Q: What does DD-r2SCAN give for antisite aluminum on the nitrogen sublattice (Al_N) in AlN (aluminum nitride) (charge-state-specific ground-state geometry) (remark: not checked against measurements)?
A: The relaxation volume ΔV_rel of the 0 charge state is 20.0 Å³, the formation energy sensitivity to equibiaxial tensile strain in the (001) plane for the defect with charge 0, ∂E_form/∂ε is -322 meV/% and the formation energy change per unit tensile strain under [100] uniaxial stress, defect charge 0 is -115 meV/%.

Q: What does r²SCAN give for a Ga atom (bonded to 5 O; 3.60 Å from the defect) at an O vacancy (charge 0; the missing O was bonded to 2 In, 1 Ga and 1 Zn; nearest metals In at 2.1 Å, Zn at 2.2 Å, In at 2.3 Å, Ga at 2.4 Å and Zn at 3.3 Å) in InGaZnO₄ with an amorphous structure (remark: such values missed their lab check; a learned potential made the glass)?
A: The C_Q(⁷¹Ga) is -16.2 MHz and the EFG asymmetry parameter η is 0.50.

Task: estimate the HSE06 result for a pair made of nitrogen substituting for oxygen and nitrogen substituting for oxygen (N_O–N_O) in alpha-alumina in R-3c, rhombohedral (charge -1, spin 1/2, about C1 symmetry, nucleus: Al with 2 N at 1.84 to 1.99 Å and 4 O at 1.87 to 2.09 Å, 1.99 Å from the atom with the most spin).
Answer: spin-up minus spin-down electron count in the atom's Voronoi cell 0.000 electrons, Ns↑ − Ns↓ in the atom's PAW sphere -0.003 electrons and atomic d spin population ρd (PAW sphere) 0.004 electrons

Task: estimate the rev-vdW-DF2 result for SiH₃SiHSiH₃ adsorbed on RhSi(011) (MnP type, b < a < c setting) with Si termination (remark: an adsorbate has partly split).
Answer: net adsorbate charge (Bader partitioning of the electron density) 0.45 e, ΔΦ (after minus before adsorption) at one adsorbate per 1.58 nm² -0.18 eV and highest harmonic vibrational frequency of the adsorbate 2127 1/cm

Q: What does RPBE//rev-vdW-DF2 give for CH₃CH₂CH₃(ads) on Al-terminated CuAl₂(001), θ phase (remark: the same calculation in rev-vdW-DF2 missed its lab check)?
A: The binding energy to the surface (negative if bound) is 0.12 eV and the formation energy w.r.t. CH₄(g) + H₂(g) is 1.72 eV.

Q: What does LAK + Landauer transport give for Al at the Σ9 (221)[1-10] symmetric tilt grain boundary in fcc Rh (substituted for Rh, areal solute concentration 1.15 atoms/nm²) (remark: the same calculation in r2SCAN missed its lab check on pure metals' clean boundaries; may not be converged)?
A: The ΔRA relative to the clean boundary is 0.059 fΩ m², the Sharvin-corrected specific resistance is 0.456 fΩ m², the ⟨R⟩, average electron reflection probability is 50.9 % and the area-normalized Landauer conductance is 1.116 ×10¹⁵ S/m².

Q: What does HSE06-D3//r2SCAN+rVV10 give for SiH2(NHtBu)2 adsorbed on amorphous SiO2 with 4.1 OH per nm² (coverage 0.69 per nm², intact) (remark: the same calculation in r2SCAN+rVV10 missed its lab check; one small patch, and a learned potential made the glass; the surface is metastable, as it has a lower form)?
A: The ΔE_ads (negative means binding) is -1.38 eV.

Q: What does ωB97M-V//ωB97X-D3(BJ) give for gaseous Ru(CO)(PF3) (name: carbonyl(trifluorophosphine)ruthenium)?
A: The weight of Ru-centered 4d orbitals in the relaxed anion's excess-electron orbital is 54 %, the weight of P-centered 3p orbitals in the relaxed anion's excess-electron orbital is 11 %, the weight of C-centered 2p orbitals in the relaxed anion's excess-electron orbital is 8 %, the weight of P-centered 3s orbitals in the relaxed anion's excess-electron orbital is 6 %, the weight of O-centered 2p orbitals in the relaxed anion's excess-electron orbital is 6 % and the weight of C-centered 2s orbitals in the relaxed anion's excess-electron orbital is 4 %.

Task: estimate the r²SCAN result for carbon-vacancy-assisted migration of carbon-site oxygen in 4H-silicon carbide in P6₃mc, hexagonal (path: the lowest for long-range travel within one plane, charge 0) (remark: a rival form or path lies close; not checked against measurements).
Answer: lowest principal value of the migration dipole tensor, P_saddle − ⟨P_ground⟩ with the ground state averaged over its orientations (positive when it dilates the lattice) -13.6 eV, ΔP2 (ΔP1 ≤ ΔP2 ≤ ΔP3), principal values of the saddle-point elastic dipole minus the orientation-averaged ground-state dipole, positive = expansive 6.2 eV and maximum eigenvalue of the elastic dipole difference P_saddle − ⟨Pgs⟩, with ⟨ ⟩ the average over orientations (positive = expansive) 16.9 eV

Q: What does TASK on r2SCAN geometries give for C2/m β-Ga₂O₃ with 2.5% Sn substitution on the Ga sublattice (9.5×10²⁰ dopants/cm³) (neutral dopants periodically arranged on sites with 6-fold oxygen coordination, undoped lattice constants from r2SCAN, SOC omitted) (remark: not checked against measurements)?
A: The impurity potential seen by electrons 1.19 eV from EC at a crystal momentum transfer of 0.67 Å⁻¹ (rms matrix element × V_cell) is 110 eV Å³.

Q: What does r²SCAN give for an O atom (bonded to 1 Ga and 3 Zn; 3.24 Å from the defect) at an O vacancy holding one H (charge -1; as H on metal; the missing O was bonded to 1 In, 1 Ga and 2 Zn; nearest metals Zn at 1.4 Å, Ga at 1.6 Å, Zn at 2.3 Å, In at 2.4 Å and Ga at 3.4 Å) in amorphous 1:3:2 indium-gallium-zinc oxide (remark: such values missed their lab check; a learned potential made the glass; it may ionize in a larger cell; metals trap two of the electrons, and in HSE06 such forms are almost never as stable as charge +1)?
A: The nuclear quadrupole coupling constant C_Q of ¹⁷O is 2.67 MHz and the EFG asymmetry parameter η is 0.64.

Q: What does r2SCAN on r2SCAN+rVV10 geometries give for a C atom (in C8H10O2Ru; bonded to 3 C and Ru; one of 2 alike) of reacted tricarbonyl(2,3-dimethylbutadiene)ruthenium (split into C8H10O2Ru (on W) and CO (on W)) on pristine tungsten (110) substrate (surface concentration Γ = 0.88 nm⁻²) (remark: other products may be lower; a charge-transfer final state, so the main line may lie higher)?
A: The C Bader charge (core-hole state, incl. hole charge) is -1.22 e and the increase in the adsorbate's Bader electron population with the core hole (an overestimate of the charge transfer) is 0.85.

Task: estimate the LAK on r2SCAN geometries result for a Ga atom (bonded to 5 O at 1.90 to 1.99 Å) in non-crystalline In-Ga oxide of metal composition In:Ga = 1:1 (defect-free, melt-quenched sample 2) (remark: such values missed their lab check; a learned potential made the glass).
Answer: C_Q(⁷¹Ga) 14.0 MHz

Task: estimate the optB88-vdW//rev-vdW-DF2 result for cyclic CH₂CH₂CH₂CH₂CH₂CH₂CH₂CH adsorbed on the Ru(0001) surface (remark: the same calculation in rev-vdW-DF2 missed its lab check).
Answer: formation energy w.r.t. CH₄(g) + H₂(g) 5.09 eV

Task: estimate the rev-vdW-DF2 result for CHNCC(ads) on CoAl(110) with Al/Co termination.
Answer: minimum adsorbate–surface C–Co distance 1.82 Å, minimum adsorbate–surface C–Al distance 2.17 Å, C-C bond length of the adsorbed species 1.33 Å, longest carbon-nitrogen bond length in the adsorbate 1.35 Å and adsorbate C–H bond length 1.10 Å

Q: What does B2GP-PLYP-D3(BJ)//ωB97X-D3(BJ) give for the gas-phase ion-pair formation e⁻ + Y(OH) → Y⁺ + OH⁻ + e⁻ (remark: not checked against measurements; a ground state's spin is unsure)?
A: The thermodynamic threshold (T = 0 K) is 10.06 eV.